DFT results

Crystal	Symmetry	Functional	Calculated band gap [eV]	observed
Bi₂SeS₂	R3̄m	DFT-HSE06	1.62	-
CuIn₅Se₄S₄	C2	DFT-HSE06	1.52	CuIn5Se4S4 (phase not stated): band gap = 1.3 eV (film, spray-pyrolysed)
RhTe₆I₃	R3̄c	HSE06+D3	1.40	-
Bi₄SnTe₇	P3̄m1	DFT-HSE06	0.81	-